According to DFT-r2SCAN, Cs4Rb2AuO (space group Cm) has a nearest neighbours (Cs–O) of 2.63 Å and a nearest neighbours (Rb–Au) of 3.55 Å.
According to r²SCAN+rVV10, Tl₃LaY₂S₆ (space group C2/m, #12) has a nearest neighbours (Y–S) of 2.75 Å, a nearest neighbours (La–S) of 2.87 Å and a nearest neighbours (Tl–S) of 3.17 Å.
At the DFT-r2SCAN level, Ba2RuN3 (space group Cmce) shows a nearest neighbours (Ru–N) of 1.86 Å and a nearest neighbours (Ba–N) of 2.73 Å.
At the DFT-r2SCAN level, La₆Pd₂Ga (space group Immm, #71) shows a nearest neighbours (La–Pd) of 2.86 Å, a nearest neighbours (Pd–Ga) of 3.18 Å and a nearest neighbours (La–Ga) of 3.26 Å.
At the r²SCAN+rVV10 level, C₁₀H₈F₅O₄Re (space group P-1, #2) shows a nearest neighbours (H–C) of 1.09 Å, a nearest neighbours (C–F) of 1.33 Å, a nearest neighbours (C–C) of 1.38 Å, a nearest neighbours (C–O) of 1.46 Å and a nearest neighbours (Re–O) of 1.70 Å.
At the r²SCAN+rVV10 level, Rb₂PuO₂Cl₄ (space group C2/m, #12) shows a nearest neighbours (Pu–O) of 1.74 Å, a nearest neighbours (Pu–Cl) of 2.66 Å and a nearest neighbours (Rb–O) of 3.28 Å.
At the DFT-r2SCAN level, SrMgAl (space group C2/m) shows a nearest neighbours (Al–Al) of 2.67 Å, a nearest neighbours (Mg–Al) of 2.91 Å and a nearest neighbours (Sr–Al) of 3.45 Å.
At the DFT-r2SCAN level, Ti₃Mn₂Ge₃ (space group P6₃/mcm, #193) shows a nearest neighbours (Ti–Ge) of 2.56 Å and a nearest neighbours (Mn–Mn) of 2.57 Å.
According to DFT-r2SCAN, Ba₂CuZn₂P₃ (space group P6₃/mmc, #194) has a nearest neighbours (Cu–P) of 2.40 Å, a nearest neighbours (Zn–P) of 2.49 Å and a nearest neighbours (Ba–P) of 3.21 Å.
At the DFT-r2SCAN level, CuAmOS (space group P4/nmm, #129) shows a nearest neighbours (Am–O) of 2.31 Å and a nearest neighbours (Cu–S) of 2.39 Å.
At the r²SCAN+rVV10 level, Ba₃La₂UAs₆ (space group C2/m, #12) shows a nearest neighbours (U–As) of 2.81 Å, a nearest neighbours (La–As) of 3.08 Å and a nearest neighbours (Ba–As) of 3.27 Å.
At the DFT-r2SCAN level, Y2Co3Ga (space group P63/mmc) shows a nearest neighbours (Co–Co) of 2.48 Å, a nearest neighbours (Co–Ga) of 2.66 Å and a nearest neighbours (Y–Co) of 3.01 Å.
At the r²SCAN+rVV10 level, Pr₂TeS₂ (space group P-3m1, #164) shows a nearest neighbours (Pr–S) of 2.80 Å and a nearest neighbours (Pr–Te) of 3.40 Å.
At the r²SCAN+rVV10 level, C₁₃H₁₁ClN₂O₂ (space group P-1, #2) shows a nearest neighbours (H–N) of 1.05 Å, a nearest neighbours (C–H) of 1.08 Å, a nearest neighbours (O–N) of 1.23 Å, a nearest neighbours (C–C) of 1.35 Å and a nearest neighbours (H–Cl) of 2.03 Å.
According to r²SCAN+rVV10, Rb₂ZrS₄ (space group Pbca, #61) has a nearest neighbours (S–S) of 2.11 Å, a nearest neighbours (Zr–S) of 2.50 Å and a nearest neighbours (Rb–S) of 3.16 Å.
At the DFT-r2SCAN level, Nb₄SiBi₂ (space group I4/mcm, #140) shows a nearest neighbours (Si–Si) of 2.47 Å, a nearest neighbours (Nb–Si) of 2.61 Å and a nearest neighbours (Nb–Bi) of 2.94 Å.
At the r²SCAN+rVV10 level, KTlGeTe₂S (space group C2/m, #12) shows a nearest neighbours (Ge–S) of 2.29 Å, a nearest neighbours (Ge–Te) of 2.53 Å, a nearest neighbours (Tl–Te) of 3.22 Å and a nearest neighbours (K–S) of 3.42 Å.
At the DFT-r2SCAN level, LiVOF₄ (space group P2₁/c, #14) shows a nearest neighbours (V–O) of 1.57 Å, a nearest neighbours (V–F) of 1.78 Å and a nearest neighbours (Li–F) of 1.96 Å.
According to r²SCAN+rVV10, Y6AuBr10 (space group P-1) has a nearest neighbours (Y–Au) of 2.75 Å and a nearest neighbours (Y–Br) of 2.81 Å.
According to DFT-r2SCAN, Ni₂RhSb (space group P4/mmm, #123) has a nearest neighbours (Ni–Rh) of 2.67 Å and a nearest neighbours (Ni–Sb) of 2.67 Å.
At the DFT-r2SCAN level, Ni₈Ir (space group I4/mmm, #139) shows a nearest neighbours (Ni–Ni) of 2.45 Å and a nearest neighbours (Ni–Ir) of 2.51 Å.
According to DFT-r2SCAN, UPu₂S₄ (space group Pbam, #55) has a nearest neighbours (U–S) of 2.74 Å and a nearest neighbours (Pu–S) of 2.87 Å.
At the r²SCAN+rVV10 level, RbNp2Cl6 (space group P-1) shows a nearest neighbours (Np–Cl) of 2.83 Å and a nearest neighbours (Rb–Cl) of 3.30 Å.
At the r²SCAN+U level, KV₄O₁₀ (space group Cmcm, #63) shows a nearest neighbours (V–O) of 1.59 Å and a nearest neighbours (K–O) of 2.85 Å.